VP (Cmcm) by HSE06 → formation energy from the elements -0.75 eV atom⁻¹; vs experiment: VP (P63/mmc): formation enthalpy -255.2 kJ/mol (298 K, relative to red phosphorus)
Al₃P₂As (I4̄m2) by PET-OMat-S (machine-learned potential) → formation energy from the elements -0.57 eV atom⁻¹
Sc₂GeSb₂Te₇ (P3̄m1) by r²SCAN+rVV10 → formation energy from the elements -0.62 eV atom⁻¹
Sr₂CuZn (R3m) by r²SCAN+SOC → formation energy from the elements -0.15 eV atom⁻¹
Pt4Si (I4/m) by RPA@r²SCAN → formation energy from the elements -0.21 eV atom⁻¹
HfTi2S4Se2 (P-3m1) by HSE06+D3(BJ) → formation energy from the elements -1.57 eV atom⁻¹
KCu₂SbSe₄ (I4̄2m) by HSE06 → formation energy from the elements -0.45 eV atom⁻¹
Hf₃Zn₂Ga (P4/mmm) by r2SCAN → formation energy from the elements -0.27 eV atom⁻¹
Sn₄SiGe₅ (Cm) by BEEF-vdW → formation energy from the elements 0.07 eV atom⁻¹
Mg₂LuAs₂ (P3̄m1) by PBEsol → formation energy from the elements -0.79 eV atom⁻¹
Hf3TiC2Ge2 (P3m1) by PBEsol → formation energy from the elements -0.88 eV atom⁻¹
Mg₂ZnCdSn₂O₈ (Imm2) by optB86b-vdW (remark: doubtful: it includes the strain energy of another functional's geometry) → formation energy from the elements -2.06 eV atom⁻¹